Simulation summary

We ran PBEsol on cubic InPaRu2 [Fm-3m] (-0.8% (001) biaxial strain) and found that its elastic strain energy is -0.018 meV atom⁻¹ and its average in-plane normal stress (+ tensile, − compressive) is -0.152 GPa.
When tetragonal Mo2Si2V [P4/mbm] (+1.2% (001) biaxial strain) is calculated with PET-MAD-S 1.6 (machine-learned potential), the elastic strain energy is 3.747 meV atom⁻¹ and the average in-plane normal stress (+ tensile, − compressive) is 3.456 GPa.
We ran r2SCAN on orthorhombic CoGa4IrSc2 [Amm2] (+2% (001) biaxial strain) and found that its elastic strain energy is 8.564 meV atom⁻¹ and its average in-plane normal stress (+ tensile, − compressive) is 4.310 GPa.
When α-Mg2V2O7 [P21/c] (-3% uniaxial strain along [010]) is calculated with r2SCAN+D3(BJ)-ATM, the elastic strain energy is 4.792 meV atom⁻¹ and the uniaxial stress (+ tensile, − compressive) is -4.356 GPa.
When MoPtGa [Cmmm] (+1% uniaxial strain along [100]) is calculated with PET-OMat-S (machine-learned potential), the elastic strain energy is 0.273 meV atom⁻¹ and the uniaxial stress (+ tensile, − compressive) is 0.471 GPa.
When monoclinic PtS6Te2 [C2/m] (ε = +1.5% along [010], all other strain components zero) is calculated with rev-vdW-DF2, the elastic strain energy is 1.790 meV atom⁻¹ and the uniaxial stress (+ tensile, − compressive) is 1.732 GPa.
When W2MoS2Se2Te2 [P3m1] (+3% biaxial strain in the (0001) plane, other dimensions held) is calculated with rev-vdW-DF2, the elastic strain energy is 24.35 meV atom⁻¹ and the average in-plane normal stress (+ tensile, − compressive) is 5.689 GPa.
We ran PET-MAD-S 1.6 (machine-learned potential) on tetragonal NaNbO6W [P-42_1m] (-0.5% (001) biaxial strain) and found that its elastic strain energy is 0.492 meV atom⁻¹ and its average in-plane normal stress (+ tensile, − compressive) is -1.282 GPa.